Calculated properties

Calculations on La2Au2Ti3O10(100) in Cmce, No. 64 with r2SCAN meta-GGA yield an E_surf of 0.86 J/m2.
With r2SCAN meta-GGA, we obtain for AlIr2O6 in Cmmm, No. 65 a magnetic moment per atom of 0.02 Bohr magnetons per atom.
Calculations on V6TcRh in I4/mmm, No. 139 with r2SCAN meta-GGA yield a shear modulus of 97 GPa and a modulus of elasticity of 255 GPa.
Calculations on Ba3GaSe5 in C2/m, No. 12 with r2SCAN+rVV10 yield a volume of 30.9 A^3/atom.
When SnO2 (P42/mnm) is measured, the band gap is 3.5 eV (approximate). With G0W0 with spin-orbit coupling, we obtain for SnO2 in P21/c, No. 14 a calculated electronic band gap of 3.61 eV.
With r2SCAN meta-GGA, we obtain for LuY4Co4Al3(023) in Cmcm, No. 63 an electron work function of 2.68 eV.
Calculations on Cu3GaAl10O18 in C2/m, No. 12 with r2SCAN meta-GGA yield an E_f of -2.79 eV per atom.
Calculations on MoGa3Al in R-3m, No. 166 with r2SCAN meta-GGA yield a K_0 of 97 GPa.
With r2SCAN+rVV10, we obtain for AgCd30CmTe24S8 in Cm an E_f of -0.58 eV per atom.
Calculations on Zr2VAl3(110) in P4/mmm, No. 123 with r2SCAN meta-GGA yield an E_surf of 1.65 J/m2.
Calculations on Ti6VMnC8 in P2/m, No. 10 with r2SCAN meta-GGA yield an E_f of -0.78 eV per atom.
Calculations on double perovskite Ba2NiMoO6 with r2SCAN+U yield a shear modulus of 77 GPa and a modulus of elasticity of 195 GPa.